Simulation summary

## MoSi4C5 (R3m, no. 160)
PET-MAD-S 1.6 (machine-learned potential) results
B_0: 207 GPa

## WCu2S2Se2 (Cmm2, no. 35)
PET-MAD-S 1.6+D3(BJ) (machine-learned potential) results
B_0: 27 GPa

## Ni5Pd (P2/m, no. 10)
MEAM (force field) results
B_0: 187 GPa

## Sr2MgWO6 (Fm-3m)
PET-MAD-S 1.6 (machine-learned potential) results
B_0: 139 GPa

## LaCa4Sr3 (Im-3m, no. 229)
r²SCAN results
B_0: 16 GPa

## AgAl3 (Pm-3m, no. 221)
GGA-PBE results
B_0: 82 GPa

## PbSnMgBr6 (P312, no. 149)
GGA-PBEsol results
B_0: 33 GPa

## ordered Ga0.5Al0.5As0.5P0.5 (I212121, no. 24)
r²SCAN results
B_0: 81 GPa

## Hg8SeSTe6 (Amm2)
PET-OMat-S (machine-learned potential) results
B_0: 37 GPa

## ordered Si0.75Ge0.25 (P-4m2, no. 115)
GFN1-xTB (tight binding) results
B_0: 81 GPa

## Sn2AsI (R-3m, no. 166)
PET-MAD-S 1.6 (machine-learned potential) results
B_0: 37 GPa

## In5AlAs6 (Cm, no. 8)
PET-OMAD-S (machine-learned potential) results
B_0: 55 GPa

## NiPtGeSi (Pmn21, no. 31)
SevenNet-l3i5 (machine-learned potential) results
B_0: 149 GPa

## ordered ZrScIn0.5Ga0.5 (P-6m2, no. 187)
MACE-MPA-0 (machine-learned potential) results
B_0: 90 GPa

## AlGa5As4Sb2 (P1)
PET-OMat-S (machine-learned potential) results
B_0: 54 GPa

## ordered CdTe0.75S0.25 (P-43m, no. 215)
Stillinger-Weber (force field) results
B_0: 46 GPa